compound  space group  functional  result
monoclinic C<sub>15</sub>H<sub>12</sub>O<sub>2</sub>  #4  HSE06  calculated least direct gap 4.91 eV; calculated band gap with spin-orbit coupling 4.89 eV
Li8IrO6  R-3  r²SCAN  calculated least direct gap 0.31 eV
orthorhombic ordered AgSn<sub>0.5</sub>Ge<sub>0.5</sub>Se<sub>2</sub>  #31  HSE06  calculated least direct gap 1.71 eV; calculated band gap with spin-orbit coupling 1.47 eV; calculated least direct gap with spin-orbit coupling 1.64 eV
orthorhombic Bi1 La3 S6  #36  HSE06  calculated least direct gap 2.41 eV; calculated band gap with spin-orbit coupling 1.99 eV; calculated least direct gap with spin-orbit coupling 2.15 eV
cubic Bi1 O6 Sc1 Sr2  #225  HSE06  calculated least direct gap 3.89 eV; calculated band gap with spin-orbit coupling 3.89 eV; calculated least direct gap with spin-orbit coupling 3.93 eV
orthorhombic Ag1 K1 Pu1 Se3  #63  HSE06  calculated least direct gap 1.14 eV
Cs2PbCuF6  I4/mmm  r2SCAN+U  calculated least direct gap 2.16 eV; calculated band gap with spin-orbit coupling 2.10 eV
trigonal K2 Lu1 O8 Rb1 V2  #164  r²SCAN  calculated least direct gap 3.90 eV